(001) ZrTiN surface [C2/m], 19.7 Å film by GGA-PBEsol → surface energy γ 2.1 J m⁻²
Ca3SiO [Imma], Hf substituting for Ca (10-fold site), 1 in 18 by HSE06 (remark: doubtful) → total spin moment m_s of the cell 0.250 Bohr magnetons, largest on-site spin moment 0.115 Bohr magnetons
(100) CaTiN2 surface [Pmmn], 9.0 Å film by HISS → theoretical lowest direct bandgap 3.229 eV
ZnAlGaSiAs4 [I-4] by r²SCAN → transverse wave speed c_T in a polycrystalline solid 3.208 km/s, Debye temperature from elastic constants 377.2 K
ordered In0.5Al0.5Cl3 [C2], freestanding sheet, 2 layers by HSE06+D3 → conduction band minimum below the vacuum level 3.5 eV
BaAl2S4 [I422] by HSE06 (remark: doubtful) → harmonic mean of the directional hole effective masses 1.702 mₑ
Ni2AgIn2 [P-3m1] by GGA-PBEsol → K_0 115 GPa
PtNi5GeSi5 [Pm], neutral Ni vacancy (site 1 of 5), 24-atom cell, from the pure elements by HSE06 (remark: doubtful: it includes the strain energy of another functional's geometry) → defect formation enthalpy ΔH_f 2.1 eV
Sc3SiTe2 [C2/m], Sn_Si defect, 1 in 6 by GGA-PBEsol → density of states within about 0.4 eV of the Fermi energy 0.398 states/eV per atom
TiPd2 [I4/mmm], Sb_Pd defect, 1 in 18 by r²SCAN → cell parameter a 3.285 Å, c-axis length 8.598 Å, average bond length at the dopant site (14 nearest neighbors) 2.945 Å, per-atom volume change ΔV/V_0 1.554 %
InAsSnS [R3m] by r²SCAN → cell parameter a 4.660 Å, c-axis length 17.56 Å, theoretical density 5.137 g cm⁻³, average nearest-neighbor distance ⟨d_NN⟩ 2.646 Å, mean nearest-neighbour (NN) distance of arsenic for a coordination number of 4 2.745 Å
(001) cubic ZrN surface, 9.1 Å film by r2SCAN+SOC → WF 2.0 eV [experiment: ZrN (Fm-3m): work function = 3.9 eV]
In4Al2P3As3 [P3m1], neutral P_Al defect (site 1 of 2), 48-atom cell by HSE06 → theoretical E_LUMO − E_HOMO 0.000 eV, largest on-site spin moment 0.000 Bohr magnetons
W3S4Te2 [Cm] by HLE16 → theoretical band gap E_g 1.1 eV
Sr3La4O9 [R3] by B3LYP → theoretical widest DOS gap near the Fermi level E_F 4.976 eV, theoretical E_LUMO − E_HOMO 4.976 eV
PdCu2Ag6 [Immm] by optB86b-vdW (remark: doubtful: it includes the strain energy of another functional's geometry) → ΔE_mix vs. I4/mmm PdCu8 and I4/mmm PdAg8 57.12 meV per atom
Fr2PdBr6 [Fm-3m], Co_Pd defect, 1 in 4 by HSE06 (remark: doubtful) → largest on-site spin moment 0.124 Bohr magnetons
UCoGe [Pnma] by r²SCAN (remark: doubtful) → density of states within about 0.4 eV of the Fermi energy 1.072 states/eV per atom, DOS spin polarization near E_F 48.91 %, largest on-site spin moment 2.012 Bohr magnetons
ScZr4N4 [I4/m], (001) surface, 9.1 Å film by r2SCAN+SOC (remark: doubtful: it includes the strain energy of another functional's geometry) → surface energy γ 1.6 J m⁻²
Ti2Au2AlGa3 [Fmmm] by PET-MAD-S 1.6 (machine-learned potential) → volume per atom 16 Å³/atom
(110) La5Ag3 surface [P4/mmm], 13.3 Å film by r²SCAN → surface energy γ 0.8 J m⁻²
CuAgCdSiS2Te2 [C2] by r²SCAN → volume per atom 25 Å³/atom
Zr2PdNi3In2 [P-4m2], Y substituting for Zr, 1 in 8 by GGA-PBEsol → energy of substitution 0.0 eV
RbSc5Te2Se6 [Cm] by HSE06 (remark: doubtful: it includes the strain energy of another functional's geometry) → ΔE_mix vs. C2/m RbSc5Te8 and C2/m RbSc5Se8 14.86 meV per atom